First-principles data

PBEsol gives CrGa (space group Pm-3m, cubic) (+1.6% uniaxial strain along [111], other dimensions held) a magnetization M of 0.00 μ_B/atom.